Compound; Symmetry; Case; Theory; Result
MgSnN2O8; C2/m; -; DFT (r2SCAN); calculated electronic band gap 2.68 eV
La2GeBr2; R-3m; on the lattice of La2SnBr2; rVV10; effective mass of electrons 0.47 m_e
CNb3Sn; Cmcm; under biaxial strain of +2% in the (100) plane; DFT (PBEsol); average volume per atom 16.2 Å3/atom
Hg3Se4Te2Zn3; P3m1; under biaxial strain of +3% in the (0001) plane; PET-MAD-S 1.6 (machine-learned potential); "E_strained − E_unstrained 12.56 meV atom⁻¹; mean in-plane stress σ∥ (positive = tensile) 2.340 GPa"